First-principles data

Within HSE, interstitial O near the interface of Al2O3 on Ge(001) (0.1 Å into the amorphous Al2O3 from interface 2, the lower (001) face of Ge against Al2O3, bonded to 1 Al + 2 Ge at charge 0, bonded to 2 Ge at charge -2) (remark: one site in one model; one charge is only metastable; includes a wider rearrangement of the stack; its rebonding leaves an atom further out short of a bond; the defect moves or rebonds away from this site; not converged with the cell's size; this method missed its lab check; includes rebonding) is found to have a vertical level above valence band of Ge (charge -1 to 0) of -0.02 eV, a relaxation energy after the vertical transition (charge -1 to 0) of 1.92 eV and a mass-weighted displacement ΔQ between the charge states (0/-1) of 28.2 amu^½ Å.